At the r2SCAN meta-GGA level, the Er/Si (100) metal-semiconductor junction shows an interface energy of -1.82 J/m².
At the r²SCAN+rVV10 level, P42/mnm RuO2(110) on F-43m InAs(110), fit 2 (remark: this method failed a lab check: work of separation) shows a work of separation of 1.15 J/m².
At the r²SCAN+rVV10 with HSE06 band edges level, a bilayer with HfNCl on top of BiOBr shows an electron barrier from the lower sheet into the upper of 0.761 eV.
At the r²SCAN+rVV10 level, Ru (0001) on top of anti-CdI2-structured Ta2C (01−12) shows a work of separation of 4.49 J/m², a work of adhesion (at most twice the metal's surface energy) of 4.49 J/m², a contact angle of 67.4 degrees and a spacing of 1.92 Å.
At the r²SCAN+rVV10 with HSE06 band edges level, the hexagonal ZnO (10-10)/hexagonal GaS (0001) heterojunction shows a valence offset (film less substrate) of -0.702 eV and a conduction offset (film less substrate) of -0.457 eV.
At the r²SCAN+rVV10 level, cubic NaF (100) on a tetragonal Ba2SnO4 (001) substrate shows a work of separation of 0.415 J/m², a shortest distance across of 2.37 Å and an interface dipole of 0.0749 eV.
At the r²SCAN+rVV10 level, rhombohedral Sb2Te2Se (0001) on a rhombohedral RbSmSe2 (0001) substrate shows a work of separation of 0.273 J/m², a shortest distance across of 3.79 Å and an interface dipole of 2.37 eV.
At the r²SCANh level, tetragonal CsGe8K3Sn (I4mm) shows a calculated least direct gap of 1.91 eV, a density of 3.67 g/cm³ and an energy above competing phases of 64 meV/atom.
According to r²SCAN+rVV10, trigonal MgCl2 (0001) on a SiO2 (101) [P4_12_12] substrate has a shortest distance across of 1.83 Å and an interface dipole of -3.67 eV.
According to r²SCAN+rVV10, hexagonal ZrB2 (10-11) on a rock-salt MgO (100) substrate, lattice match 2 (remark: this method failed a lab check: work of separation) has a work of separation of 1.20 J/m².
At the r²SCAN+rVV10 level, cubic TiN (100) on an orthorhombic SrCO3 (001) substrate (remark: this method failed a lab check: work of separation) shows a work of separation of 0.616 J/m².
According to r²SCAN+rVV10 with HSE06 band edges, the hexagonal GaN (11-20)/monoclinic AlGa3N4 (010) [wurtzite (11-20)] heterojunction has a valence offset (film less substrate) of 0.176 eV and a conduction offset (film less substrate) of -0.357 eV. Experiment gives the interface of GaN with Al0.25Ga0.75N a conduction band offset of 0.36 eV (in size).
At the r²SCAN+rVV10 level, cubic Ca (111) on a hexagonal NbSe2 (0001) substrate shows a work of separation of 2.35 J/m², a shortest distance across of 2.80 Å and a contact potential of -2.66 eV.
At the r2SCAN meta-GGA level, D022-type trinickel aluminide shows a density of 7.65 g/cm³, an energy above competing phases of 52 meV/atom, a cohesive energy of 4.76 eV/atom and a states at Fermi level of 1.25 per eV per atom. When Ni3Al (L1_2, Pm-3m) is measured, the cohesive energy is 4.62 eV per atom. When Ni3Al (Pm-3m) is measured, the density is 7.5 g/cm³.
At the r²SCAN+rVV10 level, α-Ga (111) on a rhombohedral B6As (01-12) substrate (remark: this method failed a lab check: work of separation) shows a work of separation of 2.25 J/m².
According to r2SCAN meta-GGA, orthorhombic BeAl2O4 (beryllium aluminium oxide) (Pnma) has a density of 3.71 g/cm³, an energy above competing phases of -16 meV/atom and a cohesive energy of 6.42 eV/atom. In experiments on it, the density is 3.69 g/cm³ (theoretical density).
According to r²SCAN+rVV10, fcc Au (111) on an orthorhombic NiSi (111) substrate has a work of separation of 2.57 J/m², a shortest distance across of 2.46 Å and a contact potential of 0.862 eV.
According to r²SCAN+rVV10 with HSE06 band edges, the orthorhombic Sr2Ta2O7 (010)/orthorhombic Sr2Nb2O7 (010) heterojunction has a valence offset (film less substrate) of 0.0707 eV and a conduction offset (film less substrate) of 0.376 eV.
At the a dielectric-dependent hybrid + SOC level, a SrGeO3/CaZrO3 heterostructure on a (001) SrTiO3 substrate (remark: this method failed a lab check: barrier for electrons) shows an electron barrier from the first layer into the second of 3.69 eV.
At the HSE06 + SOC level, GaAs0.5625Sb0.4375/In0.5625Al0.4375As on InP(001) shows an electron barrier from the first layer into the second of 0.00237 eV, a hole barrier from the first layer into the second of 0.600 eV, a calculated first layer's gap of 0.690 eV and a calculated second layer's gap of 1.29 eV.
According to r²SCAN+rVV10, a bilayer with MgAl2Se4 on top of MoTe2 has a binding energy of 14.0 meV/Å², a spacing of 3.80 Å and an interface dipole of -0.0639 eV.
At the r²SCAN+rVV10 level, fcc Al (111) on an orthorhombic CaBr2 (110) substrate (remark: this method failed a lab check: work of separation) shows a work of separation of 0.202 J/m².
According to r²SCAN+rVV10, cubic ZnSe (110) on a cubic Cu3NbSe4 (110) substrate has a work of separation of 0.670 J/m², a shortest distance across of 2.32 Å and an interface dipole of 0.179 eV.
According to r²SCAN+rVV10, trigonal MgCl2 (0001) on an orthorhombic RuSb2 (110) substrate has a work of separation of 0.208 J/m², a shortest distance across of 3.57 Å and an interface dipole of -0.145 eV.